Computed values

Task: estimate the r²SCAN+rVV10 result for Hf3AlC2 MAX phase (P63/mmc).
Answer: intermediate-to-maximum principal plasma frequency ratio 1, flat-surface solar absorptance 49 %, luminous transmittance in daylight (10 nm film) 28 %, LSPR quality factor −ε′/ε″ (λ = 633 nm) 0.00, reflectance at 633 nm 46 % and reflectivity difference ΔR between polarisations at λ = 633 nm 12 points

Task: estimate the r²SCAN result for Mg3SeS2 (P-3m1, trigonal).
Answer: formation enthalpy -1.59 eV atom⁻¹